{"formula": "C6Nb5Ti", "sg": "C2/m", "case": "neutral C vacancy (site 2 of 2), 36-atom cell, chemical potentials of the pure elements", "xc": "r2SCAN", "remark": "doubtful", "E_form [eV]": 0.41}
{"formula": "(1 1 0)-oriented Co5Pd surface", "sg": "P4/mmm", "case": "film thickness 5.4 Å", "xc": "AM05", "net spin moment [Bohr magnetons per atom]": 1.53}
{"formula": "AlCrGa2O6", "sg": "R3", "case": "Sn atom occupying a Cr lattice site, 1/4 substitution", "xc": "r2SCAN", "remark": "doubtful", "energy of substitution [eV]": 4.26}
{"formula": "Ag2Cu4La2Sr", "sg": "Amm2", "xc": "PET-OMAD-S (machine-learned potential)", "remark": "doubtful: it relaxed to a cell whose proportions differ from the given one's by over 8%", "GH [GPa]": 17.69, "Hill Young's modulus EH [GPa]": 47.94, "maximum zone-centre vibrational frequency of the computational cell [1/cm]": 170.1, "mixing enthalpy with respect to P6/mmm SrLa2Cu6 and P6/mmm SrLa2Ag6 [meV atom⁻¹]": 8.873, "VRH Poisson's ratio": 0.355, "polycrystalline longitudinal elastic wave velocity vl [km s⁻¹]": 3.299}
{"formula": "La2Al4SnSi3", "sg": "Amm2", "xc": "HSE06", "bulk modulus [GPa]": 74}
{"formula": "(10-10)-oriented HfMg2Pt3 surface", "sg": "P-3m1", "case": "film thickness 11.8 Å", "xc": "PBEsol", "vacuum work function [eV]": 3.86}
{"formula": "CoGeTa", "sg": "F-43m", "case": "Ni atom occupying a Co lattice site, 1/8 substitution", "xc": "r2SCAN", "energy of substitution [eV]": 0.75}
{"formula": "(0 1 0)-oriented Ga3NP2 surface", "sg": "Imm2", "case": "film thickness 16.4 Å", "xc": "mBEEF", "remark": "doubtful: it includes the strain energy of another functional's geometry", "γ_surf [J/m²]": 0.78}